{"formula": "gaseous Pt(CO)2(NMe3)⁻", "case": "doublet, in loosely held pieces, anion of: dicarbonyl(trimethylamine)platinum", "xc": "ωB97X-D3(BJ)", "shortest Pt–C distance [Å]": 1.889, "distance between the platinum and nitrogen atoms [Å]": 4.354}